Calculated properties

I-doped ZnO (P63mc, 2.78% of O sites substituted, 1.2×10²¹ cm⁻³), periodic array of neutral dopants, at the undoped r2SCAN lattice, no spin-orbit coupling; LAK on r²SCAN geometries (remark: the same calculation in HSE06 missed its lab check); calculated change in the band gap (undoped host with as many electrons in jellium) -0.009 eV; rise of the absorption edge (undoped host with as many electrons in jellium) 1.313 eV; optical effective mass (undoped host with as many electrons in jellium) 0.469 m_e; unscreened plasma energy (undoped host with as many electrons in jellium) 1.86 eV
3C-SiC:Ga (F-43m, [Ga] = 3.0×10²¹ cm⁻³, 6.25% of Si sites), periodic array of neutral dopants, at the undoped r2SCAN lattice, no spin-orbit coupling; HSE06 on r²SCAN geometries (remark: this method missed its lab check); calculated change in the band gap (undoped host with as many holes in jellium) -0.011 eV; optical effective mass (undoped host with as many holes in jellium) 0.692 m_e; unscreened plasma energy (undoped host with as many holes in jellium) 2.46 eV
β-Ga2O3:Cl (C2/m, [Cl] = 9.5×10²⁰ cm⁻³, on 1.67% of O sites), periodic array of neutral dopants, site beside 3 Ga (1 of them tetrahedral), at the undoped r2SCAN lattice, no spin-orbit coupling; HSE06 on r²SCAN geometries (remark: this method missed its lab check); calculated change in the band gap (undoped host with as many electrons in jellium) -0.108 eV; rise of the absorption edge (undoped host with as many electrons in jellium) 0.978 eV; optical effective mass (undoped host with as many electrons in jellium) 0.404 m_e; unscreened plasma energy (undoped host with as many electrons in jellium) 1.80 eV
GaN (P63mc) with Be on 2.78% of the Ga sites (1.2×10²¹ cm⁻³), periodic array of neutral dopants, at the undoped r2SCAN lattice, no spin-orbit coupling; HSE06 on r²SCAN geometries (remark: this method missed its lab check); calculated change in the band gap (undoped host with as many holes in jellium) -0.039 eV; rise of the absorption edge (undoped host with as many holes in jellium) 0.274 eV; optical effective mass (undoped host with as many holes in jellium) 1.27 m_e; unscreened plasma energy (undoped host with as many holes in jellium) 1.15 eV
GaAs (F-43m) with Mg on 1.56% of the Ga sites (3.4×10²⁰ cm⁻³), periodic array of neutral dopants, at the undoped r2SCAN lattice, no spin-orbit coupling; r2SCAN (remark: the same calculation in HSE06 missed its lab check); calculated change in the band gap (undoped host with as many holes in jellium) 0.003 eV; rise of the absorption edge (undoped host with as many holes in jellium) 0.287 eV; optical effective mass (undoped host with as many holes in jellium) 0.397 m_e; unscreened plasma energy (undoped host with as many holes in jellium) 1.09 eV
diamond-structure Si (Fd-3m) in which Sb replaces 0.781% of the atoms (N_Sb = 3.9×10²⁰ cm⁻³), periodic array of neutral dopants, at the undoped r2SCAN lattice, no spin-orbit coupling; r2SCAN (remark: the same calculation in HSE06 missed its lab check); calculated change in the band gap (undoped host with as many electrons in jellium) -0.004 eV; optical effective mass (undoped host with as many electrons in jellium) 0.337 m_e; unscreened plasma energy (undoped host with as many electrons in jellium) 1.26 eV
diamond-structure Si (Fd-3m) in which Te replaces 1.85% of the atoms (N_Te = 9.2×10²⁰ cm⁻³), periodic array of neutral dopants, at the undoped r2SCAN lattice, no spin-orbit coupling; TASK on r²SCAN geometries (remark: the same calculation in HSE06 missed its lab check); calculated change in the band gap (undoped host with as many electrons in jellium) -0.041 eV; optical effective mass (undoped host with as many electrons in jellium) 0.359 m_e; unscreened plasma energy (undoped host with as many electrons in jellium) 2.65 eV
3C-SiC (F-43m) with Bi on 3.7% of the Si sites (1.8×10²¹ cm⁻³), periodic array of neutral dopants, at the undoped r2SCAN lattice, no spin-orbit coupling; HSE06 on r²SCAN geometries (remark: this method missed its lab check); calculated change in the band gap (undoped host with as many electrons in jellium) -0.076 eV; optical effective mass (undoped host with as many electrons in jellium) 0.363 m_e; unscreened plasma energy (undoped host with as many electrons in jellium) 2.61 eV
P-doped 2H-MoS2 (P63/mmc, 6.25% of S sites substituted, 2.3×10²¹ cm⁻³), bulk layered crystal, periodic array of neutral dopants, at the undoped r2SCAN+rVV10 lattice, no spin-orbit coupling; HSE06 on r²SCAN+rVV10 geometries (remark: this method missed its lab check); calculated change in the band gap (undoped host with as many holes in jellium) -0.072 eV; optical effective mass (undoped host with as many holes in jellium) 0.862 m_e; unscreened plasma energy (undoped host with as many holes in jellium) 1.92 eV
In2O3 (Ia-3) with Hf on 6.25% of the In sites (1.9×10²¹ cm⁻³), periodic array of neutral dopants, site beside 6 O, at the undoped r2SCAN lattice, site symmetry 2, no spin-orbit coupling; TASK on r²SCAN geometries (remark: the same calculation in HSE06 missed its lab check; another form is close in energy, and other methods may prefer it); calculated change in the band gap (undoped host with as many electrons in jellium) -0.098 eV; rise of the absorption edge (undoped host with as many electrons in jellium) 1.543 eV; optical effective mass (undoped host with as many electrons in jellium) 0.458 m_e; unscreened plasma energy (undoped host with as many electrons in jellium) 2.40 eV
Fd-3m germanium host with tellurium impurities at 3.12% occupancy of the Ge site (1.4×10²¹ cm⁻³), periodic array of neutral dopants, at the undoped r2SCAN lattice, no spin-orbit coupling, conduction band edge taken at L; r2SCAN (remark: the same calculation in HSE06 missed its lab check; the band edge that is followed isn't the host's outermost in this method); calculated change in the band gap (undoped host with as many electrons in jellium) -0.023 eV
4H-SiC (P63mc) with As on 2.78% of the Si sites (1.3×10²¹ cm⁻³), periodic array of neutral dopants, site beside 4 C (quasi-cubic), at the undoped r2SCAN lattice, site symmetry 3m, no spin-orbit coupling; r2SCAN (remark: the same calculation in HSE06 missed its lab check; another form is close in energy, and other methods may prefer it); calculated change in the band gap (undoped host with as many electrons in jellium) -0.012 eV; optical effective mass (undoped host with as many electrons in jellium) 0.443 m_e; unscreened plasma energy (undoped host with as many electrons in jellium) 2.05 eV
ZnO in the P63mc structure containing 8.8×10²⁰ niobium impurities per cubic centimeter on 2.08% of the zinc lattice positions, periodic array of neutral dopants, at the undoped r2SCAN lattice, site symmetry m, no spin-orbit coupling; r2SCAN (remark: the same calculation in HSE06 missed its lab check; another form is close in energy, and other methods may prefer it); calculated change in the band gap (undoped host with as many electrons in jellium) -0.037 eV; rise of the absorption edge (undoped host with as many electrons in jellium) 1.621 eV; optical effective mass (undoped host with as many electrons in jellium) 0.522 m_e; unscreened plasma energy (undoped host with as many electrons in jellium) 2.16 eV
2H-WS2 (space group P63/mmc) with Br replacing 1.56% of the S atoms (5.7×10²⁰ cm⁻³), bulk layered crystal, periodic array of neutral dopants, at the undoped r2SCAN+rVV10 lattice, no spin-orbit coupling; r²SCAN on r²SCAN+rVV10 geometries (remark: the same calculation in HSE06 missed its lab check); calculated change in the band gap (undoped host with as many electrons in jellium) -0.002 eV
Mg-doped GaN (P63mc, 2.78% of Ga sites substituted, 1.2×10²¹ cm⁻³), periodic array of neutral dopants, at the undoped r2SCAN lattice, no spin-orbit coupling; HSE06 on r²SCAN geometries (remark: this method missed its lab check); calculated change in the band gap (undoped host with as many holes in jellium) -0.039 eV; rise of the absorption edge (undoped host with as many holes in jellium) 0.274 eV; optical effective mass (undoped host with as many holes in jellium) 1.27 m_e; unscreened plasma energy (undoped host with as many holes in jellium) 1.15 eV
β-Ga2O3:Hf (C2/m, [Hf] = 9.5×10²⁰ cm⁻³, on 2.5% of Ga sites), periodic array of neutral dopants, site beside 6 O, at the undoped r2SCAN lattice, no spin-orbit coupling; r2SCAN (remark: the same calculation in HSE06 missed its lab check); calculated change in the band gap (undoped host with as many electrons in jellium) -0.012 eV; rise of the absorption edge (undoped host with as many electrons in jellium) 1.039 eV; optical effective mass (undoped host with as many electrons in jellium) 0.425 m_e; unscreened plasma energy (undoped host with as many electrons in jellium) 1.76 eV
3C-SiC:Te (F-43m, [Te] = 3.0×10²¹ cm⁻³, 6.25% of Si sites), periodic array of neutral dopants, at the undoped r2SCAN lattice, no spin-orbit coupling; HSE06 on r²SCAN geometries (remark: this method missed its lab check); calculated change in the band gap (undoped host with as many electrons in jellium) -0.203 eV; optical effective mass (undoped host with as many electrons in jellium) 0.434 m_e; unscreened plasma energy (undoped host with as many electrons in jellium) 4.38 eV
Fd-3m silicon host with aluminum impurities at 3.12% occupancy of the Si site (1.5×10²¹ cm⁻³), periodic array of neutral dopants, at the undoped r2SCAN lattice, no spin-orbit coupling; TASK on r²SCAN geometries (remark: the same calculation in HSE06 missed its lab check); calculated change in the band gap (undoped host with as many holes in jellium) 0.034 eV; optical effective mass (undoped host with as many holes in jellium) 0.363 m_e; unscreened plasma energy (undoped host with as many holes in jellium) 2.42 eV
Mg-doped InP (F-43m, 6.1×10²⁰ cm⁻³, 3.12% of In sites substituted), periodic array of neutral dopants, at the undoped r2SCAN+rVV10 lattice, no spin-orbit coupling; HSE06 on r²SCAN geometries (remark: this method missed its lab check); calculated change in the band gap (undoped host with as many holes in jellium) -0.007 eV; rise of the absorption edge (undoped host with as many holes in jellium) 0.332 eV; optical effective mass (undoped host with as many holes in jellium) 0.495 m_e; unscreened plasma energy (undoped host with as many holes in jellium) 1.31 eV
Si-doped InGaZnO4 (R3m, 25% of In sites substituted, 3.1×10²¹ cm⁻³), crystal with Ga and Zn in separate layers, periodic array of neutral dopants, at the undoped r2SCAN lattice, no spin-orbit coupling; LAK on r²SCAN geometries (remark: the same calculation in HSE06 missed its lab check); calculated change in the band gap (undoped host with as many electrons in jellium) 0.034 eV; rise of the absorption edge (undoped host with as many electrons in jellium) 2.003 eV; optical effective mass (undoped host with as many electrons in jellium) 0.644 m_e; unscreened plasma energy (undoped host with as many electrons in jellium) 2.56 eV
ZnO (P63mc) with Ga on 1.39% of the Zn sites (5.9×10²⁰ cm⁻³), periodic array of neutral dopants, at the undoped r2SCAN lattice, no spin-orbit coupling; r2SCAN (remark: the same calculation in HSE06 missed its lab check); calculated change in the band gap (undoped host with as many electrons in jellium) -0.012 eV; rise of the absorption edge (undoped host with as many electrons in jellium) 0.947 eV; optical effective mass (undoped host with as many electrons in jellium) 0.395 m_e; unscreened plasma energy (undoped host with as many electrons in jellium) 1.43 eV
InAs (F-43m) with Ge on 1.56% of the As sites (2.8×10²⁰ cm⁻³), periodic array of neutral dopants, at the undoped r2SCAN+rVV10 lattice, no spin-orbit coupling; LAK on r²SCAN geometries (remark: the same calculation in HSE06 missed its lab check); calculated change in the band gap (undoped host with as many holes in jellium) 0.002 eV; rise of the absorption edge (undoped host with as many holes in jellium) 0.242 eV; optical effective mass (undoped host with as many holes in jellium) 0.483 m_e; unscreened plasma energy (undoped host with as many holes in jellium) 0.890 eV
2H-WS2 (P63/mmc) with N on 2.08% of the S sites (7.7×10²⁰ cm⁻³), bulk layered crystal, periodic array of neutral dopants, at the undoped r2SCAN+rVV10 lattice, no spin-orbit coupling; LAK on r²SCAN+rVV10 geometries (remark: the same calculation in HSE06 missed its lab check); calculated change in the band gap (undoped host with as many holes in jellium) 0.003 eV; optical effective mass (undoped host with as many holes in jellium) 0.777 m_e; unscreened plasma energy (undoped host with as many holes in jellium) 1.17 eV
Sb-doped InGaZnO4 (R3m, 11.1% of Zn sites substituted, 1.4×10²¹ cm⁻³), crystal with Ga and Zn in separate layers, periodic array of neutral dopants, at the undoped r2SCAN lattice, no spin-orbit coupling; HSE06 on r²SCAN geometries (remark: this method missed its lab check); calculated change in the band gap (undoped host with as many electrons in jellium) -0.130 eV; rise of the absorption edge (undoped host with as many electrons in jellium) 1.257 eV; optical effective mass (undoped host with as many electrons in jellium) 0.443 m_e; unscreened plasma energy (undoped host with as many electrons in jellium) 2.06 eV
ZnO (P63mc) with Mo on 6.25% of the Zn sites (2.6×10²¹ cm⁻³), periodic array of neutral dopants, at the undoped r2SCAN lattice, no spin-orbit coupling; LAK on r²SCAN geometries (remark: the same calculation in HSE06 missed its lab check); calculated change in the band gap (undoped host with as many electrons in jellium) -0.026 eV; rise of the absorption edge (undoped host with as many electrons in jellium) 1.948 eV; optical effective mass (undoped host with as many electrons in jellium) 0.579 m_e; unscreened plasma energy (undoped host with as many electrons in jellium) 2.51 eV
Ge-doped InGaZnO4 (R3m, 11.1% of In sites substituted, 1.4×10²¹ cm⁻³), crystal with Ga and Zn in separate layers, periodic array of neutral dopants, at the undoped r2SCAN lattice, no spin-orbit coupling; TASK on r²SCAN geometries (remark: the same calculation in HSE06 missed its lab check); calculated change in the band gap (undoped host with as many electrons in jellium) -0.034 eV; rise of the absorption edge (undoped host with as many electrons in jellium) 1.243 eV; optical effective mass (undoped host with as many electrons in jellium) 0.473 m_e; unscreened plasma energy (undoped host with as many electrons in jellium) 1.99 eV
tellurium-doped 3C-SiC (F-43m) with [Te_C] = 4.5×10²⁰ cm⁻³ (0.926% of that sublattice), periodic array of neutral dopants, at the undoped r2SCAN lattice, no spin-orbit coupling; r2SCAN (remark: the same calculation in HSE06 missed its lab check); calculated change in the band gap (undoped host with as many electrons in jellium) -0.008 eV; optical effective mass (undoped host with as many electrons in jellium) 0.349 m_e; unscreened plasma energy (undoped host with as many electrons in jellium) 1.88 eV
hexagonal SiC (4H, P6₃mc) containing 3.8×10²⁰ As atoms/cm³ in place of 0.781% of the Si atoms, periodic array of neutral dopants, site beside 4 C (quasi-cubic), at the undoped r2SCAN lattice, site symmetry 3m, no spin-orbit coupling; LAK on r²SCAN geometries (remark: the same calculation in HSE06 missed its lab check; another form is close in energy, and other methods may prefer it); calculated change in the band gap (undoped host with as many electrons in jellium) -0.009 eV; optical effective mass (undoped host with as many electrons in jellium) 0.421 m_e; unscreened plasma energy (undoped host with as many electrons in jellium) 1.11 eV
InP (F-43m) with Se on 1.56% of the P sites (3.1×10²⁰ cm⁻³), periodic array of neutral dopants, at the undoped r2SCAN+rVV10 lattice, no spin-orbit coupling; r2SCAN (remark: the same calculation in HSE06 missed its lab check); calculated change in the band gap (undoped host with as many electrons in jellium) -0.005 eV
Hf-substituted R3m InGaZnO4 (Ga-site fraction 6.25%, dopant density 7.7×10²⁰ cm⁻³), crystal with Ga and Zn in separate layers, periodic array of neutral dopants, at the undoped r2SCAN lattice, no spin-orbit coupling; TASK on r²SCAN geometries (remark: the same calculation in HSE06 missed its lab check); calculated change in the band gap (undoped host with as many electrons in jellium) -0.023 eV; rise of the absorption edge (undoped host with as many electrons in jellium) 0.906 eV; optical effective mass (undoped host with as many electrons in jellium) 0.399 m_e; unscreened plasma energy (undoped host with as many electrons in jellium) 1.63 eV
InAs (F-43m) with Be on 1.56% of the In sites (2.8×10²⁰ cm⁻³), periodic array of neutral dopants, at the undoped r2SCAN+rVV10 lattice, no spin-orbit coupling; TASK on r²SCAN geometries (remark: the same calculation in HSE06 missed its lab check); calculated change in the band gap (undoped host with as many holes in jellium) 0.006 eV; rise of the absorption edge (undoped host with as many holes in jellium) 0.251 eV; optical effective mass (undoped host with as many holes in jellium) 0.452 m_e; unscreened plasma energy (undoped host with as many holes in jellium) 0.920 eV
heavily zirconium-doped In2O3 (Ia-3) with 6.25% indium-site substitution (1.9×10²¹ cm⁻³), periodic array of neutral dopants, site beside 6 O, at the undoped r2SCAN lattice, site symmetry 2, no spin-orbit coupling; r2SCAN (remark: the same calculation in HSE06 missed its lab check; another form is close in energy, and other methods may prefer it); calculated change in the band gap (undoped host with as many electrons in jellium) -0.041 eV; rise of the absorption edge (undoped host with as many electrons in jellium) 1.685 eV; optical effective mass (undoped host with as many electrons in jellium) 0.462 m_e; unscreened plasma energy (undoped host with as many electrons in jellium) 2.39 eV